P2S6Tl2 [Immm], (121) face; r²SCAN+rVV10; surface formation energy: 0.23 J m⁻²
La-Rh-Ga compound LaRhGa4 [Cmcm], (100) face; r2SCAN; surface formation energy: 1.16 J m⁻²
Ag2HgGeTe3S [Cm], (001) surface; r²SCAN+rVV10; surface formation energy: 0.36 J m⁻²
ScHf2N3 [C2/m], (131) surface; r²SCAN+rVV10; surface formation energy: 1.94 J m⁻²
magnesium cadmium zinc oxide (MgCdZn2O4) [I-42m], (110) face; r2SCAN; surface formation energy: 1.16 J m⁻²
samarium lead telluride (Sm2PbTe) [I4_1/amd], (101) face; r²SCAN+rVV10; surface formation energy: 0.92 J m⁻²
CaAl2Si2-type As2BaCd2, (20-21) face; r2SCAN; surface formation energy: 0.52 J m⁻²
cesium rhodium antimonide (CsRh4Sb12) [Im-3], (100) face; r2SCAN; surface formation energy: 0.72 J m⁻²
Sr2ZnAl7 [P-4m2], (112) surface; r2SCAN; surface formation energy: 0.87 J m⁻²
tungsten nitride (W5N6) [P6_3/mcm], (10-13) face; r²SCAN+rVV10; surface formation energy: 3.17 J m⁻²
iron aluminum boride (Fe10Al6B) [P-31m], (10-10) face; r2SCAN; surface formation energy: 2.11 J m⁻²
corrosive sublimate (HgCl2) [Pnma], (210) face; r²SCAN+rVV10; surface formation energy: 0.16 J m⁻²
vanadium germanide (V5Ge3) [P6_3/mcm], (11-21) face; r2SCAN; surface formation energy: 1.97 J m⁻²
Ti-Ru compound Ti5Ru [C2/m], (010) face; r2SCAN; surface formation energy: 2.15 J m⁻²
Al2Ga3La3O14Sn [P321], (11-21) face; r2SCAN; surface formation energy: 1.18 J m⁻²
Ba3Se2S [P-3m1], (01-13) surface; r²SCAN+rVV10; surface formation energy: 0.60 J m⁻²
chromium silicide (Cr5Si) [Cmmm], (001) face; r2SCAN; surface formation energy: 2.25 J m⁻²
Bi4S3Te3 [R3m], (0001) face; r²SCAN+D4; surface formation energy: 0.13 J m⁻²
K2SnBi [Pbcm], (010) surface; r2SCAN; surface formation energy: 0.31 J m⁻²
silver tantalum tungsten oxide (AgTaWO6) [R3], (2-1-13) face; r²SCAN+rVV10; surface formation energy: 0.96 J m⁻²
V-Mn-Al compound V3Mn4Al [Im-3m], (310) face; r²SCAN+rVV10; surface formation energy: 2.53 J m⁻²
LiRuF6 [R-3], (11-26) surface; r2SCAN; surface formation energy: 0.21 J m⁻²
Li4MgHg3 [Immm], (001) surface; r2SCAN; surface formation energy: 0.68 J m⁻²
silver zinc gallium selenide (AgZn2GaSe4) [I-42m], (001) face; r2SCAN; surface formation energy: 0.46 J m⁻²
wurtzite-derived zinc antimony nitride, (010) face; r2SCAN; surface formation energy: 1.34 J m⁻²
Ag2CdSSe3Si [P1], (010) face; r2SCAN; surface formation energy: 0.32 J m⁻²
yttrium rhodium carbide (YRh3C) [Pm-3m], (221) face; r2SCAN; surface formation energy: 2.05 J m⁻²
barium copper tin selenide (BaCu2SnSe4) [P3_121], (0001) face; r2SCAN; surface formation energy: 0.45 J m⁻²
CaCdO2 [R-3m], (10-14) surface; r2SCAN; surface formation energy: 0.76 J m⁻²
AsSc2Se [P6_3/mmc], (10-11) face; r2SCAN; surface formation energy: 1.05 J m⁻²
CrB-type vanadium monoboride [Cmcm], (130) face; PBEsol; surface formation energy: 4.26 J m⁻²
vanadium carbide (V3C) [P6_322], (21-31) face; r2SCAN; surface formation energy: 2.96 J m⁻²